With vdW-DF2, we obtain for Ga substituting for In (site 2 of 4) in In7P5As2 [I-4m2] (1 in 14) (remark: doubtful: it includes the strain energy of another functional's geometry) a substitutional energy of -0.2 eV.

Calculations on Nb substituting for Ta in Zr3TaS8 [R-3m] (1 in 4) with rVV10 yield a substitutional energy of 0.1 eV.

Calculations on molybdenum incorporated on the ruthenium sublattice in Ru2Lu2O7 [Fd-3m, No. 227] (substituted fraction x = 1/8) with DFT (r2SCAN) yield a substitutional energy of -2.7 eV.

Calculations on tin incorporated on the antimony sublattice (site 1 of 3) in Al6P2AsSb3 [P3m1, No. 156] (substituted fraction x = 1/12) with DFT (r2SCAN) yield a substitutional energy of 1.2 eV.

Calculations on Ag substituting for Ti (3-fold site) in TiO [P-62m] (1 in 18) with r²SCAN+SOC (remark: doubtful: it includes the strain energy of another functional's geometry) yield a substitutional energy of 5.1 eV.

With DFT (PBEsol), we obtain for nickel incorporated on the magnesium sublattice in Mg2GeO4 (magnesium orthogermanate) [I41/amd, No. 141] (substituted fraction x = 1/8) a substitutional energy of 4.4 eV.

Calculations on Br substituting for C in Al4CO4 [Cmc21] (1 in 6) with DFT (r2SCAN) yield a substitutional energy of 5.3 eV.

With LAK, we obtain for vanadium incorporated on the germanium sublattice in β-NaFeO2-type zinc germanium nitride (substituted fraction x = 1/8) (remark: doubtful: it includes the strain energy of another functional's geometry) a substitutional energy of -1.3 eV.

With DFT (r2SCAN), we obtain for O substituting for As in IrAsTe [P213] (1 in 8) a substitutional energy of 1.7 eV.

Calculations on Se substituting for Te (site 2 of 2) in BiTe2Br4 [P-1] (1 in 8) with PBEsol+D3(BJ) (remark: doubtful: it includes the strain energy of another functional's geometry) yield a substitutional energy of 0.0 eV.

Calculations on Si substituting for Al in SrAl2Te4 [Cccm] (1 in 8) with hybrid DFT (HSE06) yield a substitutional energy of 2.2 eV.

With hybrid DFT (HSE06), we obtain for nickel incorporated on the palladium sublattice (4-fold site) in Pd2Si (palladium silicide) [P31m, No. 157] (substituted fraction x = 1/18) a substitutional energy of 0.5 eV.